Calculated properties

With transition-state theory on HSE06-D3(BJ)//r2SCAN+rVV10 with a ωB97M-V cluster correction, we obtain for the etch step (*O)3SiH + HCl(g) → (*O)2SiHCl + *OH (HCl breaking the Si-O back bond) on α-cristobalite SiO2(101) with 4.9 Si-H per nm² (1.63 nm² cell) (remark: r2SCAN+rVV10 missed its lab check on barriers) a log10 of the rate of crossing the barrier in s⁻¹ (from the gas at 1 Torr, per free site, 25 °C) of -18.3, a log10 of the rate of crossing the barrier in s⁻¹ (from the gas at 1 Torr, per free site, 250 °C) of -9.5, a log10 of the rate of crossing the barrier in s⁻¹ (from the gas at 1 Torr, per free site, 600 °C) of -4.7, a log10 of the rate constant of crossing the barrier in s⁻¹ (from the adsorbed state, 25 °C) of -12.8 and a log10 of the rate constant of crossing the barrier in s⁻¹ (from the adsorbed state, 250 °C) of -2.5.

Calculations on the etch step F2(g) → F (on a further Ge and a further Si) + F (on a further Si), with the surface's Ge-Si parted (the first reaction of F2 near the Si-Ge back bond of (*Ge)SiF3; once the site has reacted with 2 F2; Ge in place of three of the site's Si neighbours) on (2×1)-reconstructed Si(100) carrying one F on every dimer atom (1.18 nm² cell) with transition-state theory on HSE06-D3(BJ)//r2SCAN+rVV10 (remark: r2SCAN+rVV10 missed its lab check on barriers; a lower path may exist; another bond may react more easily; the saddle may be that of another motion) yield a log10 of the rate of crossing the barrier in s⁻¹ (from the gas at 1 Torr, per free site, 25 °C) of -0.1, a log10 of the rate of crossing the barrier in s⁻¹ (from the gas at 1 Torr, per free site, 250 °C) of 1.3 and a log10 of the rate of crossing the barrier in s⁻¹ (from the gas at 1 Torr, per free site, 600 °C) of 2.1.